First-principles data

WN in Pm-3m, He trapped at a vacancy of N by RPBE on rescaled r2SCAN geometries (remark: not checked against measurements; a site further from the vacancy may bind it more) -> log10 of the vacancy concentration per host atom required to trap 50% of the He at 100 °C -2.3, log10 of the vacancy concentration per host atom required to trap 50% of the He at 400 °C -1.8, log10 of the vacancy concentration per host atom required to trap 50% of the He at 800 °C -1.6
diamond-cubic germanium in Fd-3m, Bi_Ge-P_Ge, overall spin moment 0 μB when the defect charge is +2, 1 μB when it is +1 by DD-r2SCAN (remark: one charge is never the lowest (negative U); the pair isn't bound at some charges; such barriers missed their lab check, and real ones can be far lower) -> classical barrier to hole trapping by the defect in charge state +1, from configuration-coordinate curves 0.00 eV
ordered In0.125Al0.875N in Cm, Re_Al, ordered alloy, 4b site with 4 N nearest neighbors at an average distance of 1.90 Å, chemical potentials set to those of the pure elements by rev-vdW-DF2 with HSE06 band edges (remark: not checked against measurements) -> defect formation energy with E_F halfway between the VBM and CBM 6.07 eV, favored charge state for the Fermi level at the gap center 1 e
m-ZrO2 (space group P21/c) with substitutional Al at 3.12% of cation sites and Cl at 1.56% of anion sites, 0 GPa, Zr31AlO63Cl quasirandom supercell, single configuration by r2SCAN (remark: not checked against measurements) -> average high-frequency dielectric constant ε_∞ 4.81
α-cristobalite SiO2(101) with 4.9 single silanols per nm², band of the antisymmetric deformation of CH3 bonded to Si (6 modes per cell) at the reacting site before the step O-SiMe3* + HfCl4 → O-HfCl3* + SiMe3Cl (earlier: SiMe3(NMe2) binds at O-H and loses NMe2 as HNMe2), 1.6 nm² cell by PBEsol (remark: such values missed their lab check in r2SCAN+rVV10) -> harmonic band position averaged over modes with intensities as weights 1388 cm⁻¹
amorphous ternary oxide containing gallium and zinc in a mole ratio of 1 to 5, O atom (neighbours Ga at 1.84 Å (which has 4 O), Zn at 1.93 Å (4 O), Zn at 1.96 Å (4 O); 3.05 Å from the defect) at an O vacancy holding one H (charge +1; as H on metal; the missing O was bonded to 4 Zn; nearest metals Zn at 1.9 Å, Zn at 2.0 Å, Zn at 2.0 Å, Zn at 2.4 Å and Zn at 3.1 Å) by LAK ΔSCF on r2SCAN geometries (remark: not checked against measurements; a learned potential made the glass; without the cell's charged background, about 0.2 eV higher per unit of positive charge) -> O 1s XPS binding energy shift vs. the mean over O atoms in the defect-free film -0.01 eV
amorphous ternary oxide containing indium and gallium in a mole ratio of 2 to 1, Ga atom (neighbours O at 1.88, 1.94, 1.98 and 2.04 Å; H at 1.67 Å; nearest metal In at 3.17 Å; 1.67 Å from the defect) at an O vacancy holding one H (charge -1; as H on metal; the missing O was bonded to 3 In and 1 Ga; nearest metals In at 1.9 Å, Ga at 2.1 Å, In at 2.1 Å, In at 2.6 Å and In at 3.3 Å) by HSE06 on r2SCAN geometries (remark: such values missed their lab check; a learned potential made the glass; the structure isn't a minimum in HSE06; it may ionize in a larger cell; metals trap two of the electrons, and in HSE06 such forms are almost never as stable as charge +1; the sign means little, as η is near 1) -> gallium-71 quadrupolar coupling C_Q 22.7 MHz, quadrupolar asymmetry parameter η_Q 0.90
Nb2N (niobium subnitride) in P-31m, Cl bound to the Nb vacancy, Cl with 5 Nb and 4 N neighbors, incl. Nb vacancy formation, μ_Cl from HCl with H2 as product, μ_Nb from pure Nb by PBEsol on rescaled r2SCAN geometries (remark: not checked against measurements) -> solution energy E_sol excluding zero-point energy 3.93 eV, energy of solution corrected for zero-point vibrations using r2SCAN frequencies 3.93 eV
a free-standing (100) film of 6 cation layers cut from cubic (Fm-3m) ZrO2, with 2 H2O taken up on each face per 26 Å² cell by one-shot HSE06 on r2SCAN+rVV10 orbitals and geometries (remark: not checked against measurements; the film left that phase as it relaxed, and what it became depends on the search; sensitive to the arrangement of H; the k-mesh can miss a band edge) -> E_vac − E_VBM at the surface with the higher E_vac 6.69 eV, lower of the two faces' vacuum levels minus the valence band edge energy 6.65 eV, E_EA on the high-vacuum-level side of the film 0.95 eV, E_EA on the low-vacuum-level side of the slab 0.91 eV, theoretical electronic band gap (counting any surface states) 5.75 eV
amorphous ternary oxide containing gallium and zinc in a mole ratio of 5 to 1, O atom (neighbours Ga at 1.87 Å (which has 4 O), Ga at 1.89 Å (4 O), Ga at 1.91 Å (4 O)), quenched, defect-free, sample ID 6 by r2SCAN (remark: not checked against measurements; a learned potential made the glass) -> O 1s BE shift (initial state only) vs. mean O BE of the defect-free film 0.76 eV
N vacancy near the interface of SiO2 on the polar faces of GaN, 0.7 Å into the GaN from interface 2, the N face, (000-1), of GaN against SiO2, at a site bonded to 3 Ga + 1 Si, Fermi level at the VBM of GaN, against N2 molecules by r2SCAN (remark: one site in one model; the defect moves or rebonds away from this site; not checked against measurements) -> defect formation energy in charge state +2 0.90 eV, defect formation energy in charge state +1 0.71 eV
ZB GaN containing 2.08% lithium and 4.17% silicon (cation basis), 0 GPa, Ga45Si2LiN48 quasirandom supercell, single configuration by r2SCAN (remark: not checked against measurements) -> cell parameter a 4.486 Å
α-PbO2 form of TiO2 co-doped on the Ti sublattice with 1 Gd and 1 Ta per 16 formula units, energetically preferred among sampled configurations, mechanically free by r2SCAN+rVV10 (remark: this method missed its lab check; the rutile cell can't hold a distortion that may lower it; the α-PbO2-type cell is partly reconstructed; these methods wrongly put other TiO2 phases below rutile; the α-PbO2-type cell's phonons weren't tested) -> ΔE vs. rutile -57.6 meV per formula unit
ordered Mg0.5Zn0.5O in Pmc21, Co_Mg, atomically ordered alloy by DD-RSH-CAM (remark: this method missed its lab check on levels) -> ZPL (e⁻ capture at q = +1) 2.92 eV, lattice reorganization energy λ (e⁻ capture, initial q = +1) 1.23 eV, ⟨ħω⟩ (e⁻ capture, initial q = +1) 78 meV, lower-bound estimate of the Huang–Rhys parameter S for electron trapping in charge state +1 15.8, classical CC-diagram barrier to nonradiative electron trapping by a defect of charge +1 0.59 eV, PL peak position for radiative electron capture by the +1 charge state 1.70 eV
amorphous InGaZnO4 slab bearing 6.9 OH per square nanometer of surface, band of the O-H stretch of hydrogen-bonded OH bonded to two Zn (one mode per cell) at the reacting site before the step O-H* + O-SiH2(NHtBu)* → (O)2SiH2* + tBuNH2 (earlier: SiH2(NHtBu)2 binds at O-H and loses NHtBu as tBuNH2), 1.2 nm² surface cell by r2SCAN+rVV10 (remark: such values missed their lab check in r2SCAN+rVV10; one small patch, and a learned potential made the glass) -> ω_harm 3671 cm⁻¹, vibrational wavenumber in the harmonic approximation with hydrogen exchanged for deuterium 2672 cm⁻¹
amorphous indium gallium zinc oxide with an atomic ratio of In:Ga:Zn = 1:1:2, O atom (neighbours Ga at 1.88 Å (which has 3 O), Ga at 1.88 Å (4 O), In at 2.17 Å (4 O); 5.83 Å from the defect) at an O vacancy (charge +1; the missing O was bonded to 2 Ga and 1 Zn; nearest metals Ga at 1.9 Å, Zn at 2.3 Å, Ga at 2.4 Å, Zn at 3.1 Å and Ga at 3.5 Å) by r2SCAN (remark: a learned potential made the glass; this form is never the stable one in HSE06) -> s contribution to the local spin moment in the PAW sphere 0.011 electrons, p-orbital spin population in the atom's PAW sphere 0.047 electrons
ordered Hf0.5Zr0.5O2 in Pc, La_Zr-Y_Hf, polar orthorhombic phase, Hf and Zr in alternate (001) planes, charge -1, spin 1/2, about C1 symmetry, nucleus: O with 1 Hf at 2.06 Å, 1 O at 2.08 Å, 1 Zr at 2.13 Å and 1 La at 2.33 Å, with the most spin by PBEsol on HSE06 geometries (remark: this charge is never the stable one) -> isotropic hyperfine interaction with the oxygen-17 nucleus -35.4 MHz, ¹⁷O dipolar hyperfine coupling T (A∥ = a_iso + 2T) -69.4 MHz, e²qQ/h for ¹⁷O -6.87 MHz, net spin within the atom's Voronoi cell 0.434 electrons
SiO2/4H-SiC(11-20), Si atom (bonded to 2 O at 1.74 to 1.96 Å, 2 C at 1.93 to 1.99 Å and 1 Si at 2.38 Å; 1.7 Å from the defect's centre; 0.5 Å into the 4H-SiC from the interface) at a C vacancy (charge 0; 0.8 Å into the 4H-SiC from the interface) in a stack by HSE06 ΔSCF (remark: atoms' shifts narrowly missed their lab check; one small model of the interface; atoms move off their sites; the frozen core made Si's shifts 12% too large in test molecules) -> Si 2p chemical shift relative to the same atom in the absence of the defect 0.48 eV
the sublimation 1/2 Li2(hmds)2(C4H10O)2(s) → LiC10H28NOSi2(g) (C4H10O has SMILES CCOCC), molecular crystal, space group P-4n2, 2 formula units per primitive cell by rev-vdW-DF2 (remark: this method missed its lab check on differences between like compounds) -> ΔZPVE (solid → vapor) -6.8 kJ mol⁻¹
the gas-phase dissociative electron attachment e⁻ + Mn(OH)(hfac) → Mn(hfac)⁻ + OH, hfac: hexafluoroacetylacetonato by PBE0-D3(BJ)//ωB97X-D3(BJ) (remark: not checked against measurements) -> thermochemical onset at 0 K 2.20 eV
TiSi2O6 glass, one HCl molecule, at one cell's bottleneck, in a ring of 1 Ti, 7 Si and 8 O atoms, centred 1.75 Å from the nearest atom of the undisturbed glass, closest contact H to O 1.73 Å by PBE0-D3(BJ) on r2SCAN+rVV10 geometries (remark: not checked against measurements; a learned potential made the glass; for the intact gas, which may also react with the glass) -> activation energy of permeability (peak of the lowest-barrier path across the glass, gas-phase reference) 1.31 eV, migration barrier from the lowest-energy site to the highest saddle point on the most favorable path through the glass 1.84 eV
adsorbed SiHOC(CH3)(CHC(CH3)(O)) on Ir(100) by RPBE//rev-vdW-DF2 (remark: the same calculation in rev-vdW-DF2 missed its lab check) -> reaction energy of formation from gaseous CH4, H2O, SiH4 and H2 4.14 eV
reaction Ru(MeCp)2* → Ru(cyclo[C(CH2)CHCHCHCH])(MeCp)* + H* on Ru(0001) precovered with 7.5 O per nm², supercell area of 1.59 nm² by harmonic transition-state theory on RPBE//rev-vdW-DF2 (remark: the barrier may be too high, as the path starts above the reactants' lowest state; may be too fast, as any rise to the separated fragments isn't counted; the reactant is unbound in this method, so this means little) -> log10(k_1/s⁻¹), forward step, T = 200 °C 1.6, log10(k_1/s⁻¹), forward step, T = 300 °C 3.5, log10(k_1/s⁻¹), forward step, T = 400 °C 4.9
hydroxylated anatase TiO2(001), with 4.7 terminal OH per nm², C atom (bonded to 3 H and C) of intact adsorbed Si(nPr)(OMe)3, coverage 0.78 per nm² by PBEsol ΔSCF on r2SCAN+rVV10 geometries (remark: its lab check passed, but had no case like this; the real surface's full reconstruction is left out) -> C 1s binding energy (referenced to the vacuum level of the adsorbate-free surface, calibrated to one measured line) 290.16 eV
α-Ga2O3 (R-3c) with Nb/(Nb+Ga) = 6.25% (2.6×10²¹ cm⁻³), periodically repeated neutral dopants, lattice constants fixed at the undoped r2SCAN values, no SOC by TASK on r2SCAN geometries (remark: not checked against measurements) -> theoretical mean energy of the majority-spin in-gap impurity band above the valence band maximum 4.50 eV, theoretical offset from the valence band maximum to the bottom of the majority-spin in-gap dopant band 4.46 eV, theoretical upper limit of the majority-spin band of impurity gap states above the valence-band maximum (VBM) 4.54 eV, occupation of the spin-up (majority) impurity band in the bandgap 100 %, weight of the majority-spin in-gap impurity states on the Nb site 80 %, proportion of the impurity-induced majority-spin gap states on the niobium atom's nearest neighbours 10 %
decomposition of CH3CH(CH3)OH* to CH3C(CH3)OH* + H* over Mo(110) in the presence of coadsorbed cyclopentadienyl (Cp) at 2.3 nm⁻², supercell area of 1.75 nm² by optB88-vdW//rev-vdW-DF2 (remark: the same calculation in rev-vdW-DF2 missed its lab check on clean surfaces' barriers; any barrier to entering the layer is left out) -> apparent activation barrier, referenced to the gas-phase reactant 0.10 eV
S-substituted MgO(100) (0.7 O per nm² replaced, starting from the bare surface), reaction O(surface) + 1/2 S2(g) → S(surface) + 1/2 O2(g), 1.41 nm² supercell by rev-vdW-DF2//r2SCAN+rVV10 (remark: not checked against measurements) -> coverage-averaged reaction energy, 0 → this coverage 1.94 eV
amorphous indium gallium zinc oxide with an atomic ratio of In:Ga:Zn = 1:3:6, O atom (bonded to 1 Ga and 3 Zn; 3.64 Å from the defect) at interstitial H (charge +1; as a hydroxyl; nearest metals Zn at 2.4 Å, Zn at 2.4 Å, Zn at 2.5 Å, Ga at 2.6 Å and Zn at 2.6 Å) by LAK on r2SCAN geometries (remark: such values missed their lab check; a learned potential made the glass) -> ¹⁷O quadrupole coupling C_Q (eQV_zz/h) -2.53 MHz
gaseous GaMe(iPr), name: isopropyl(methyl)gallium by binary-encounter-Bethe (BEB) theory on G0W0 levels//ωB97X-D3(BJ) (remark: not checked against measurements) -> E(σ_max) for electron-impact ionization 70 eV
loss of one Cl atom from adsorbed RhCl(CO)2 to the Rh(211) surface, leaving Rh(CO)2* and Cl*, at a CO precoverage of 7.5 per nm², supercell area of 1.07 nm² by rev-vdW-DF2 (remark: this method missed its lab check on clean surfaces' barriers) -> energy barrier for the surface reaction from the adsorbed initial state 0.64 eV
fivefold site of ScF3(100), ligand transfer F* + SiHCl(CH3)2 → Cl* + SiHF(CH3)2, which hands Cl to a top Sc atom (originally bonded to 5 F), 1.62 nm² supercell by transition-state theory on r2SCAN+rVV10 (remark: this method missed its lab check on barriers; a lower path may exist) -> log10 of the reaction rate per free site (s⁻¹) from the gas at 1 Torr and 150 °C 3.0, log10 of the reaction rate per free site (s⁻¹) from the gas at 1 Torr and 250 °C 2.4, log10 of the reaction rate per free site (s⁻¹) from the gas at 1 Torr and 350 °C 1.9, log10 of the first-order rate constant in s⁻¹ for reaction of the adsorbed reactant at 150 °C 4.2, log10 of the first-order rate constant in s⁻¹ for reaction of the adsorbed reactant at 250 °C 5.7, log10 of the first-order rate constant in s⁻¹ for reaction of the adsorbed reactant at 350 °C 6.7
V-substituted 3C-SiC (F-43m) at a doping level of 1.5×10²¹ atoms/cm³ (3.12% of C lattice positions), ordered neutral dopants, r2SCAN lattice parameters of the pristine host, site symmetry 3m, spin-orbit coupling neglected by TASK on r2SCAN geometries (remark: not checked against measurements) -> theoretical band gap of the pristine host 1.990 eV, theoretical bandgap from the top of the filled bands to the bottom of the empty bands in the doped cell, on the sampled k-mesh 0.233 eV